crystal; space group; case; functional; remark; G_bal/G_bal,clean along the same crystal direction
elemental rhodium (Rh); No. 225; unsupported (100) film with a thickness of 0.76 nm, made, 4-atomic-layer slab, ordered O adsorption on the top side at a coverage of 6.9 × 10¹⁴ atoms/cm², conduction along [011] at 300 K; DFT-r2SCAN; "not checked against measurements; for the clean film: magnetic here, unlike the bulk, perhaps spuriously; for the clean film: functionals differ widely on its moments"; 0.754